Calculated properties

Formula, System, Functional, Remark, Result
wet-etch step in which HBr in water breaks the In-Sb bond of the InSb cluster model InCl2(H2O)-SbH2, "3 extra explicit H2O, [preassociated etchant] = 1 M, via initial coordination of the entering group to the metal", LC-ωPBE-D3(BJ)/SMD//B3LYP-D4, "this method missed its lab check; the metal has fewer neighbors than in many solids, so may react far more easily than its film; the metal may hold too few waters; ωB97M-V's barriers on metals are below measured ones", ΔG‡ at 25 °C (maximum rise in G from the reactants or any prior minimum) 65.9 kJ mol⁻¹; log10 of the per-bond transition state theory rate in s⁻¹ at 25 °C with 1 M preformed etchant complex 1.3
"breaking of the Y-O bond in a cluster model of Y2O3, Y(OH)F(H2O)-OY(OH)2(H2O), on reaction with OH⁻ in the aqueous phase", "with 3 extra water molecules treated explicitly, 1 mol L⁻¹ etchant, via hydrolysis", ωB97M-V/SMD//B3LYP-D4, "this method missed its lab check; the metal has fewer neighbors than in many solids, so may react far more easily than its film; the metal may hold too few waters; ωB97M-V's barriers on metals are below measured ones; forms with a further bridge, which can be much lower, were left out", ΔG‡ at 25 °C (maximum rise in G from the reactants or any prior minimum) 42.0 kJ mol⁻¹; base-10 logarithm of the per-bond Eyring rate in s⁻¹ at 25 °C and an etchant concentration of 1 mol L⁻¹ 5.4
oxidation of the Si–Si bond in the silicon cluster model SiH2(OH)-Si(OH)3 by HO2⁻ in aqueous solution, "1 M etchant, +3 explicit H2O, multi-step oxidation", LC-ωPBE-D3(BJ)/SMD//B3LYP-D4, this method missed its lab check, ΔG‡ at 25 °C (maximum rise in G from the reactants or any prior minimum) 53.9 kJ mol⁻¹; base-10 logarithm of the per-bond Eyring rate in s⁻¹ at 25 °C and an etchant concentration of 1 mol L⁻¹ 3.3
hydrolysis of the Si-Si bond in Si(OH)3-SiH3 (a cluster model of silicon) in aqueous solution, "no further explicit waters, etchant at 1 mol/L, direct path with no adduct", PBE0-D3(BJ)/SMD//B3LYP-D4, this method missed its lab check, ΔG‡ at 25 °C (maximum rise in G from the reactants or any prior minimum) 148.5 kJ mol⁻¹; log10 of the pseudo-first-order Eyring rate constant per bond in s⁻¹ at 25 °C in pure water -13.2